The (10-10) facet of Ta₄W₂Mo₃ (P-3m1) (d_slab = 3.9 Å) was studied in HSE06, where its mean density of states in a window of roughly ±0.2 eV centred on EF equals 0.703 states/eV per atom. Within PBEsol, Hf3Co2Cu (P4/mmm) is found to have a bulk modulus B0 of 165 GPa. Within r²SCAN+rVV10, the (11-20) facet of CaMg₂AsSb (P3m1) (d_slab = 13.5 Å) is found to have a valence band maximum below the vacuum level of 4.6 eV. Within HSE06, the (100) facet of Li₂InSbSe₄ (I-4m2) (d_slab = 5.6 Å) is found to have a calculated smallest direct gap of 1.115 eV. The (11-20) facet of Zr₂TaMoC₄ (R3m) (d_slab = 4.8 Å) was studied in HSE06, where its mean density of states in a window of roughly ±0.2 eV centred on EF equals 0.205 states/eV per atom. Within vdW-DF3-opt1, Li₂TeCl₆ (P-31m) is found to have a hole conductivity effective mass (directional harmonic mean) of 2.859 m_0. KGaTe₂ (I-42d) was studied in PBEsol+D3(BJ) (remark: doubtful: it relaxed to a cell whose proportions differ from the given one's by over 8%), where its calculated E_gap equals 1.2 eV. The (11-20) facet of Ru₂CoNi (P-6m2) (d_slab = 7.8 Å) was studied in r2SCAN (remark: doubtful), where its work function φ equals 4.4 eV. Within r2SCAN, the (010) facet of La₂NiSn₄ (Amm2) (d_slab = 11.3 Å) is found to have a surface energy per unit area of 1.1 J/m². A 2D sheet of HfZrS₃Te (Pm) (2-layer slab) was studied in HSE06+D3, where its avg. NN distance rNN equals 2.583 angstrom, its distance between the outermost atomic planes equals 9.850 angstrom and its average interlayer spacing equals 6.463 angstrom. Within HSE06, the (100) facet of CsRbPdSe₂ (Imm2) (d_slab = 11.5 Å) is found to have a calculated smallest direct gap of 0.944 eV. Within PBEsol, BaSr₃Bi₂S (I4mm) (remark: doubtful: the cell and its end members may not have kept one structure) is found to have a mixing energy relative to Sr₄Bi₂S and Ba₄Bi₂S in the I4/mmm structure of -40.41 meV atom⁻¹. Within r2SCAN, neutral gold on the calcium site in CaLaAuSn (F-43m) (32-atom host supercell, chemical potentials taken from the elemental phases) is found to have a defect formation energy of 1.4 eV. The (11-20) facet of MoNiCu (P-6m2) (d_slab = 10.2 Å) was studied in EAM (force field), where its surface energy per unit area equals 1.6 J/m². The (100) surface of YCu2Ga2 (P4/nmm) (4.0 Å film) was studied in LDA, where its mean density of states in a window of roughly ±0.2 eV centred on EF equals 0.707 states/eV per atom. ZrTaNb₄W₂S₁₆ (Amm2) was studied in r²SCAN+D3(BJ), where its average volume per atom equals 19 A^3/atom. Within PBEsol, lanthanum incorporated on the barium sublattice in Ba₂PbB₆O₁₂ (R-3) (1 out of 4) is found to have a ΔE_sub of 0.8 eV. The (110) facet of Ta₄GaB (P4/mcc) (d_slab = 8.5 Å) was studied in r2SCAN, where its surface energy per unit area equals 3.0 J/m². Within r2SCAN, a neutral S vacancy (site 2 of 2) in Sc4SeS3 (P63/mmc) (48-atom cell) is found to have a mean density of states in a window of roughly ±0.4 eV centred on EF of 0.482 states/eV per atom. Within HISS, the (010) facet of Cd₃HgSeTe₃ (Cm) (d_slab = 4.5 Å) is found to have a calculated smallest direct gap of 2.752 eV. Within SCAN, AlInGa₂PSb₃ (Pm) is found to have a calculated energy gap between occupied and unoccupied states of 0.000 eV. Pd₅Ag₇ (C2/m) was studied in r2SCAN, where its unit cell dimension a equals 14.70 angstrom, its b equals 2.841 angstrom, its c-axis lattice parameter equals 10.53 angstrom, its ρ equals 11.00 g/cm³, its avg. NN distance rNN equals 2.815 angstrom and its conventional unit-cell parameter β equals 117.8 degrees. Ga₄PBi₃ (P-43m) was studied in rSCAN, where its average volume per atom equals 29 A^3/atom. Silicon incorporated on the antimony sublattice (site 2 of 2) in CaSb (P-62m) (1 out of 18) was studied in r2SCAN, where its unit cell dimension a equals 8.354 angstrom, its c-axis lattice parameter equals 6.427 angstrom, its doped-site bond distance d_avg, averaged over the 8 nearest neighbours equals 3.153 angstrom and its change in cell volume per atom equals -0.900 %. The (100) facet of IrIn₅ (I4/mcm) (d_slab = 7.1 Å) was studied in optB88-vdW, where its mean density of states in a window of roughly ±0.2 eV centred on EF equals 0.490 states/eV per atom. Fe₂CrCSn (P4/mmm) was studied in PBEsol+DMFT, where its maximum dynamically screened moment of a d shell in the paramagnetic state equals 0.938 Bohr magnetons and its largest instantaneous d-electron local moment equals 2.104 Bohr magnetons. Within LDA, Sn₂Si₅Ge₇ (P1) is found to have a calculated widest gap in the density of states around EF of 0.346 eV and a calculated energy gap between occupied and unoccupied states of 0.346 eV. The (010) surface of Ca2Cu2Ga (C2/c) (8.3 Å film) was studied in SevenNet-0 (machine-learned potential), where its surface energy per unit area equals 0.7 J/m². Within r2SCAN, the (10-10) facet of Sc₂Zn₂O₅ (P-3m1) (d_slab = 8.3 Å) is found to have a surface energy per unit area of 1.3 J/m². The (11-20) facet of Ca₂SF₂ (P-3m1) (d_slab = 9.7 Å) was studied in SG4, where its calculated E_gap equals 3.1 eV. Within r²SCAN+SOC, a neutral rhodium vacancy (site 1 of 2) in LaSc₅Rh₄ (P4/mmm) (supercell of 40 atoms) is found to have a mean density of states in a window of roughly ±0.4 eV centred on EF of 0.651 states/eV per atom. Within r2SCAN, Ca2Zn2SiGe (P-6m2) is found to have a mean density of states in a window of roughly ±0.2 eV centred on EF of 0.199 states/eV per atom.